DFT results

We ran DFT (r2SCAN) on Bi2Se2S (space group Pnma) and found that its formation enthalpy is -0.42 eV atom⁻¹.
When LaSn3NbW3O16 (space group P1, no. 1) is calculated with r2SCAN with independent particles and HSE06's gap, at 589 nm, the refractive-index anisotropy Δn at 589 nm (when below the direct energy gap) is 0.118 and the refractive index n at 589 nm (below the direct band gap) is 2.24.
We ran DFT (r2SCAN) on Al4Rh2O9 (space group P-3c1, no. 165) (temperature: 300) and found that its κL along the highest-κ direction at room temperature (r2SCAN, BTE) is 17.23 W/m-K, its directionally averaged lattice thermal conductivity κl at room temperature for a monoisotopic composition (Peierls–Boltzmann equation, r2SCAN) is 17.01 W/m-K, its relative weight of four-phonon processes in the scattering of heat-conducting phonons at room temperature (r2SCAN Boltzmann transport) is 2.5 %, its phonon mean-free-path at a normalised accumulated thermal conductivity of 0.5 at room temperature (Peierls–Boltzmann equation, r²SCAN) is 61.6 nm, its aa component of the lattice thermal conductivity tensor at room temperature (BTE with r2SCAN force constants) is 16.76 W/m-K and its lattice thermal cond. κ_latt ∥ b (T = 300 K, r2SCAN, Boltzmann eq.) is 16.76 W/m-K.
We ran r2SCAN+rVV10 on the (130) surface of Sb2TeS5 (space group Cmcm) (remark: perhaps lowered by a distortion) and found that its surface formation energy is 0.16 J m-2.